Computed values

According to PBE, rhombohedral ordered Hf0.4Ti0.6C (space group R-3m, no. 166) has a formation energy of -0.9 eV per atom.

Experiment gives Ba0.5Sr0.5TiO3 (alloy, Pm-3m) an optical gap of 3.2 eV (film, spin-coated at 8000 rpm on Si(100), annealed 850 C, reflectance Tauc plot). At the WC level, cubic BaSrTi2O6 (BST 50/50) (space group Fm-3m, no. 225) (in the BaSrZr2O6 lattice) shows a calculated band gap of 1.5 eV.